PBE+D3 gives ordered SnS0.5Se1.5 in P-3m1, no. 164 (biaxially strained by +1% in the (0001) plane, cell otherwise fixed) a computed energy band gap of 0.6 eV.

r2SCAN+rVV10 gives HCrO2 in Cmcm, no. 63 a computed energy band gap of 1.8 eV. In experiments on HCrO2 (phase not stated), the optical gap is 3.0 eV (n-type inner layer of passive film on Cr, pH 8.5 buffer, photocurrent spectroscopy).